rev-vdW-DF2 run on scission of surface-bound CCCCC into surface-bound CCCC and a carbon adatom on the Al/Co termination of CoAl(110) (remark: not checked against measurements) finished: ΔEr (each adsorbed species calculated separately) = -0.18 eV
CCSD(T)//ωB97X-D3(BJ) run on gas-phase dissociation Ge2 → Ge + Ge, parent molecule: digermanium (remark: not checked against measurements; an atom's spin-orbit lowering may be too small) finished: bond dissociation energy at 0 K = 2.70 eV
harmonic transition-state theory on r2SCAN+rVV10//rev-vdW-DF2 run on reaction cyclo[CH(SiCl3)CHCHCHCH]* → (Cp)* + SiCl3* on Ni/Si-terminated NiSi(010) (axes b < a < c) (remark: the same calculation in rev-vdW-DF2 missed its lab check on barriers) finished: log10 of the forward rate constant in s⁻¹ at 200 °C = -7.6, log10 of the forward rate constant in s⁻¹ at 300 °C = -3.8, log10 of the forward rate constant in s⁻¹ at 400 °C = -1.2, log10 of the reverse rate coefficient in s⁻¹ per surface site at 300 °C, for unit coverages of the reacting species = -8.8, base-10 logarithm of the reactive sticking coefficient at 300 °C = -0.3
PBE0-D3(BJ) run on gaseous Si(NEtMe)4 finished: molecular dipole moment = 0.13 D, energy of the highest-lying occupied molecular orbital = -5.83 eV, calculated ε_LUMO − ε_HOMO = 5.61 eV, ZPVE = 1172.4 kJ mol⁻¹, molar entropy under standard conditions of pressure, 298 K = 665 J/(mol K), harmonic frequency of the mode with the highest IR intensity = 1042 cm⁻¹
PBEsol run on wurtzite-structure ZnO, film orientation (0001), biaxial strain -3%, domain state: single (remark: not checked against measurements) finished: elastic stiffness coefficient c11 (Voigt notation) = 206 GPa, elastic stiffness coefficient c12 (Voigt notation) = 135 GPa, elastic stiffness coefficient c13 (Voigt notation) = 125 GPa, elastic stiffness coefficient c33 (Voigt notation) = 279 GPa, elastic stiffness coefficient c44 (Voigt notation) = 30 GPa
optB88-vdW//rev-vdW-DF2 run on reaction Hf(N(CH3)2)(NH)* → Hf(NH)* + N(CH3)2* on Hf/N-terminated HfN(100) (remark: the same calculation in rev-vdW-DF2 missed its lab check; the program warned about an electronic state) finished: reaction barrier measured from the adsorbed reactant = 1.30 eV
r2SCAN run on tungsten (W) (Im-3m, no. 229), W vacancy at the (110) unstable stacking fault along the 1/2[1-11] slip path (remark: not checked against measurements; the reference site may not be converged) finished: E_seg at the site nearest the fault plane, negative for binding = -0.958 eV
r2SCAN run on sinoite (disilicon dinitride oxide), N-on-O antisite (N_O), charge -1, atom: O with 2 Si at 1.63 Å, 3.4 Å from the defect finished: ground-state partial charge on oxygen from Bader analysis = -1.64 e, Δq_Bader(O) relative to the pristine bulk = 0.00 e
HSE06 ΔSCF on r2SCAN+rVV10 geometries run on amorphous SiO2 bearing 4.1 OH groups per square nanometer, N atom (in C12H34N4Zr; bonded to H, 2 C and Zr) of reacted Zr(NEtMe)4 (turned into C12H34N4Zr (with H2 from the slab, on O)), at a coverage of 0.69/nm² (remark: not checked against measurements; one small patch, and a learned potential made the glass; the surface is metastable, as it has a lower form; other products may be lower) finished: N 1s photoemission binding-energy shift ΔEb from the N site bonded to 2 C and Zr in an isolated TEMAZr molecule = 3.48 eV
ωB97M-V//ωB97X-D3(BJ) run on gas-phase dissociative ionization e⁻ + SnCl2(SMe2) → SnCl2⁺ + Me2S + 2 e⁻ (remark: not checked against measurements) finished: thermochemical threshold Eth(0 K) = 10.79 eV
r2SCAN with HSE06 band edges run on ordered In0.125Al0.875N (Cm, no. 8), H at an interstitial site (H_i), alloy with ordered site occupancies (remark: a lower state may be missing; the host's gap may be too narrow) finished: (−1/+1) defect level above the top of the valence band = 3.21 eV, (−1/+1) defect level below the bottom of the conduction band = 1.32 eV
PBEsol ΔSCF on r2SCAN+rVV10 geometries run on bare α-Al2O3 (0001) substrate, C atom (in C5H7O2; bonded to 3 H and C; one of 2 alike) of reacted acetylacetone (enol) (split into C5H7O2 (on Al) and H (on O)), at a coverage of 0.73/nm² (remark: other products may be lower) finished: C 1s BE (vs. E_vac of the adsorbate-free surface, one-point calibration to experiment) = 290.32 eV
B3LYP-D4/C-PCM with 12 explicit outer waters run on aqueous [Cu(C7H6N2)(H2O)2]⁺ ion, T-shaped, singlet, ligand bound by 1 ring N, protonated at ring N; ligand, in any protonation state: benzimidazole finished: average Cu–N(ring) bond length = 1.907 Å, mean Cu–O(water) bond distance = 2.136 Å, total number of HBs donated to the outer solvating waters = 5, no. of H-bonds accepted from outer H₂O = 2
HSE06 run on zinc telluride (ZnTe) (F-43m, no. 216), Si at an interstitial site (Si_i) (remark: a lower state may be missing; a further charge may be stable; this method missed its lab check) finished: most positive stable charge state = 2 e
r2SCAN run on lithium tantalate (LiTaO3) (R3c, no. 161), LiNbO3 structure, sheared on the (11-20) plane in the [1-100] direction, all other stresses zero finished: volumetric strain at a shear strain of 1.4% = 0.0 %, volumetric strain at a shear strain of 3.5% = 0.0 %, volumetric strain at a shear strain of 7% = 0.2 %, volumetric strain at a shear strain of 10.5% = 0.4 %, volumetric strain at a shear strain of 14% = 0.9 %
HSE06 on r2SCAN geometries run on amorphous In-Ga-Zn-O (In:Ga:Zn = 4:2:3), O atom (neighbours Ga at 1.92 Å (which has 4 O), Zn at 1.96 Å (3 O), Zn at 2.00 Å (4 O), Zn at 2.13 Å (4 O); 2.62 Å from the defect) at an O vacancy holding one H (charge +1; as H on metal; the missing O was bonded to 2 In and 2 Zn; nearest metals In at 2.0 Å, Zn at 2.2 Å, In at 2.3 Å, Zn at 2.6 Å and In at 3.4 Å) (remark: such values missed their lab check; a learned potential made the glass) finished: ¹⁷O QCC (C_Q) = 1.84 MHz, asymmetry parameter η of the electric field gradient tensor = 0.65
ωB97M-V/SMD//B3LYP-D4 run on Si–O bond cleavage in the silicon oxynitride cluster model Si(OSiH3)2(NH2)-OSiH3 by HF in aqueous solution, 1 M etchant, 3 more waters treated explicitly, associative channel (remark: this method missed its lab check; the vibrations don't confirm a saddle) finished: TS4 Gibbs energy ΔG referenced to the separate reactants at 25 °C (Si–O bond rupture) = 7.8 kJ mol⁻¹
RPBE ΔSCF on r2SCAN+rVV10 geometries run on TiSi2(001) (Strukturbericht C54, clean surface), surface Ti atom (bonded to 6 Si, and to O of the adsorbate; level with the adsorbate-free surface's top heavy atom) beside adsorbed atomic O, at a coverage of 0.64/nm² (remark: its lab check passed, but had no case like this; the thin slab distorts; the surface is metastable, as it has a lower form; its calibration, in a metal, may not carry over) finished: Ti 2p3/2 core-electron binding energy (CEBE) from EF on a scale anchored to one measured line = 454.11 eV
r2SCAN ΔSCF run on amorphous Ga-Zn mixed oxide with a molar Ga-to-Zn ratio of 1:5, hydroxyl's O at interstitial H (charge +1) (remark: a learned potential made the glass; some sites include a lasting rearrangement of the glass) finished: site-to-site variation (1σ) in the O 1s core-level shift across 8 sites = 0.31 eV
r2SCAN run on amorphous In-Ga-Zn-O (In:Ga:Zn = 3:1:1), In atom (bonded to 6 O; 3.94 Å from the defect) at interstitial H (charge +1; as a hydroxyl; nearest metals In at 2.4 Å, In at 2.8 Å, Zn at 2.8 Å, In at 2.8 Å and In at 2.9 Å) (remark: such values missed their lab check, which had only other elements; a learned potential made the glass) finished: C_Q (e²qQ/h) of ¹¹⁵In = -168 MHz, asymmetry parameter η of the electric field gradient tensor = 0.14
ωB97M-V//ωB97X-D3(BJ) run on the gas-phase dissociation LuMe2⁺ → LuMe + CH3⁺ (remark: not checked against measurements) finished: energy of dissociation at 0 K = 5.87 eV
ωB97X-D3(BJ) run on gaseous PBr3⁺, doublet, cation of: phosphorus tribromide finished: P–Br distance (center to ligand) = 2.111 Å, Br–P–Br interatomic angle = 112 deg
r2SCAN run on non-crystalline Ga2O3, O atom (neighbours Ga at 1.87 Å (which has 4 O), Ga at 1.88 Å (5 O), Ga at 1.92 Å (3 O); 2.99 Å from the defect) at an O vacancy (charge +1; the missing O was bonded to 3 Ga; nearest metals Ga at 1.7 Å, Ga at 2.0 Å, Ga at 2.3 Å, Ga at 3.1 Å and Ga at 3.2 Å) (remark: a learned potential made the glass; this form is never the stable one in HSE06) finished: spin-up minus spin-down s-electron count in the atomic PAW sphere = 0.007 electrons, atomic p spin population (PAW sphere) = 0.060 electrons
LAK on r2SCAN geometries run on non-crystalline InGaZnO4, In atom (bonded to 5 O; to 6 O without the defect; 2.83 Å from the defect) at interstitial H (charge +1; as a hydroxyl; nearest metals Ga at 2.3 Å, Zn at 2.4 Å, Zn at 2.6 Å, In at 2.8 Å and In at 2.8 Å) (remark: such values missed their lab check, which had only other elements; a learned potential made the glass; includes a lasting rearrangement of the glass) finished: C_Q (e²qQ/h) of ¹¹⁵In = 240 MHz